Computed values

- Mo(110), with half a layer of O in threefold hollows (2×1), C atom (in CH3; bonded to 3 H, and to 3 Mo of the surface) of the adsorbed product of the step InMe3 → InMe2* + Me*, coverage 0.89 per nm²: PBEsol ΔSCF on r2SCAN+rVV10 geometries (remark: not checked against measurements; the product may have lower forms) EB(C 1s) + Φ(adsorbate-free surface) − EB(C 1s, C bonded to 3 H and In in gas-phase InMe3) -0.37 eV
- Si(100)-(2×1), with one H on each dimer atom, reaction Si-H* + SiH2(NMe2)2 → Si-SiH2(NMe2)* + HNMe2 (ligand exchange on a hydrogen-ended surface), 1.18 nm² cell: HSE06-D3(BJ)//r2SCAN+rVV10 (remark: its k-points omit Γ, so the gap may be too wide) vacuum-referenced LUMO level of the slab after the step and desorption of any gaseous product -3.12 eV
- interfacial Cr in the Cu(111)/N-TaN(0001) coincidence interface (N-terminated TaN, WC structure type), substituting on the most compressed Cu site, one solute atom per 0.66 nm², matched at 4:3 surface cells, rotated by 30°, TaN strained by -0.6% and -0.6%: DFT (r2SCAN) (remark: not checked against measurements; an idealized interface, with no sites tried inside the TaN; the two sides sheared, so it depends on the coverage) E_seg relative to a substitutional site in bulk Cu (negative if bound) -0.28 eV
- bulk BAs (F-43m) in which Be substitutes for 3.12% of the B (N_Be = 1.1×10²¹ cm⁻³), periodic array of neutral dopants, at the undoped r2SCAN lattice, no spin-orbit coupling: LAK on r2SCAN geometries (remark: not checked against measurements) VBM position above EF in the charged, jellium-compensated undoped cell with the same hole count 0.385 eV
- titanium monocarbide (Fm-3m), point defect Li_{Ti}: DFT (r2SCAN) (remark: not checked against measurements) Li impurity formation energy, referenced to bulk Li and bulk Ti 6.02 eV
- tetragonal strontium titanium oxide (I4/mcm), point defect Ir_{Ti}, charge +2, spin 3/2, about C1 symmetry, nucleus: O with 1 Ir at 1.91 Å, 1 Ti at 2.08 Å and 2 Sr at 2.68 to 2.77 Å, 1.91 Å from the atom with the most spin, mean of 2 alike: PBEsol on HSE06 geometries (remark: some of the distortion may be the host's own) isotropic hyperfine interaction with the oxygen-17 nucleus -1.48 MHz, anisotropic ¹⁷O hyperfine coupling constant b (A∥ = a + 2b) 4.90 MHz, electric quadrupole interaction constant eQV_zz/h of O-17 -4.55 MHz, Voronoi spin population of the atom 0.197 electrons
- hydroxylated α-Al2O3(1-102), with 4.1 terminal OH and 4.1 bridging OH per nm², band of the bend of OH bonded to Al and Hf (the lower in wavenumber of 2 such; one mode per cell) at the reacting site after the step O-H* + HfCl4 → O-HfCl3* + HCl, 1.2 nm² cell: DFT (PBEsol) (remark: not checked against measurements; the product may have lower forms; rough, from few k-points) sum of the two in-plane components of the infrared intensity per cell 120 km/mol
- β-trisilicon tetranitride, (Si_{N}–Al_{Si}) defect complex, charge +1, spin 1/2, on the N site with 3 Si at a mean 1.73 Å, about C1 symmetry, nucleus: N with 2 Si at 1.70 to 1.71 Å and 1 Al at 1.78 Å, 2.94 Å from the atom with the most spin: r2SCAN on HSE06 geometries (remark: this charge is never the stable one) Voronoi spin population of the atom 0.085 electrons
- anatase TiO2 (I41/amd) with F on 1.56% of the O sites (9.1×10²⁰ cm⁻³), periodic array of neutral dopants, at the undoped r2SCAN lattice, no spin-orbit coupling: TASK on r2SCAN geometries (remark: not checked against measurements) number of free electrons donated by each dopant atom 1
- Sn-decorated Σ9 (114)[1-10] symmetric tilt grain boundary in fcc Rh, substituting for Rh, 0.82 solute atoms per nm²: DFT (r2SCAN) min. Sn-Rh interatomic distance, d_min 2.69 Å, Q_Bader of solute Sn 0.85 e, expansion normal to the boundary relative to the clean boundary 0.04 Å
- purple gold (Fm-3m), point defect Ru_{Al}: RPBE on r2SCAN geometries (remark: not checked against measurements) Ru impurity formation energy, referenced to bulk Ru and bulk Al 2.00 eV
- ordered Hf0.5Zr0.5O2 (Pc), (V_{O}–V_{O}) defect complex, on the O site with 2 Hf + 1 Zr neighbours at a mean 2.11 Å and the O site with 2 Hf + 2 Zr neighbours at a mean 2.19 Å, net spin 1 μB at charge +3 and 0 μB at charge +2, in a metastable form at charge +3: HISS (remark: one charge is never the lowest (negative U); the pair isn't bound at some charges; the host also self-traps holes; such values missed their lab check) photon energy of vertical emission on hole capture at charge +2, if radiative 3.12 eV, vertical photoionisation energy for hole release from charge state +3 5.24 eV
- SiO2 α-quartz (0001) with 9.7 Q2 silanols per nm², subsequently modified by adding 4.2 HCl per nm², recoil ejection of H2O from the surface, kick along the outward normal to the group H2O as a whole, which has 1 O-Si bond to the surface and whose O lies 3.30 Å below the highest atom, 1.44 nm² cell at 0 K: r2SCAN molecular dynamics (remark: not checked against measurements; may be off, as the trajectory didn't conserve energy well) est. post-escape outward K.E. of H2O (recoil energy 7.016 eV) 0.21 eV
- solid C7H20BNOSi (SMILES [BH3-][N+]1([Si](C)(C)C)CCOCC1), molecular crystal, space group P21/c, 4 formula units per primitive cell: r2SCAN+rVV10//rev-vdW-DF2 (remark: the same calculation in rev-vdW-DF2 missed its lab check on differences between like compounds) energy of sublimation in the static-lattice approximation 106.8 kJ mol⁻¹, enthalpy of sublimation at 298 K 101.5 kJ mol⁻¹
- a-In-Ga-O (cation ratio In:Ga = 2:1), In atom (bonded to 6 O; 3.58 Å from the defect) at interstitial H (charge -1; as H on metal; nearest metals In at 2.0 Å, In at 2.0 Å, Ga at 3.0 Å, Ga at 3.2 Å and In at 3.5 Å): DFT (r2SCAN) (remark: not checked against measurements; a learned potential made the glass; usually not the lowest form at this charge; includes a lasting rearrangement of the glass; without the cell's charged background, about 0.2 eV higher per unit of positive charge; with the core hole its sign may differ) initial-state indium 1s core-electron binding energy minus its mean value in the film without defects -0.18 eV, initial-state indium 1s core-electron binding energy minus that of the same atom without the defect 0.00 eV
- polar orthorhombic (Pca21) HfO2 with Y on 6.25% of the cation sites and Ta on 6.25% of the cation sites, clamped to the polar phase's (001) plane at 0% biaxial strain, in its own lowest orientation, one quasi-random Hf28Y2Ta2O64 cell: DFT (LDA) (remark: not checked against measurements) energy difference from the polar Pca2_1 film, E − E_film(Pca2_1) 0.0 meV per formula unit